| crystal | system | theory | remark | ⁶⁹Ga quadrupole coupling constant [MHz] | site spin magnetisation (Voronoi-cell integration) [electrons] |
|---|---|---|---|---|---|
| GaN (gallium nitride) | complex of a substitutional Sc impurity at the Ga site and F at an interstitial site, charge 0, spin 1/2, about Cs symmetry, nucleus: Ga with 4 N at 1.95 Å, 1.95 Å from the atom with the most spin, mean of 2 alike | DD-PBE0 on HSE06 geometries | this charge is never the stable one | 17.1 | -0.006 |